DFT results

crystal	case	functional	remark	result
the reaction N2H4* → NH2NH* + H* on Ru(0001) precovered with 2.0 tmm per nm²	1.02 nm² cell, tmm: trimethylenemethane	harmonic transition-state theory on optB88-vdW//rev-vdW-DF2	the same calculation in rev-vdW-DF2 missed its lab check on clean surfaces' barriers	log10 of the forward rate constant in s⁻¹ (200 °C) 7.1; log10 of the forward rate constant in s⁻¹ (300 °C) 8.2; log10 of the forward rate constant in s⁻¹ (400 °C) 9.0; log10 of the backward rate constant in s⁻¹ (300 °C, per site at unit coverages) 0.1
the reaction IrCp(CO)2* + O* → Ir(CO)2* + cyclo[CH(O)CHCHCHCH]* on Ir(111)	-	harmonic transition-state theory on r2SCAN+rVV10//rev-vdW-DF2	the same calculation in rev-vdW-DF2 missed its lab check on barriers; an adsorbate's ring lies on the surface, and has nearly left its metal; the saddle is only one stage's, and another may be higher; DFT didn't follow the whole path	log10 of the forward rate constant in s⁻¹ (200 °C, per site at unit coverages) -3.8; log10 of the forward rate constant in s⁻¹ (300 °C, per site at unit coverages) -0.7; log10 of the forward rate constant in s⁻¹ (400 °C, per site at unit coverages) 1.4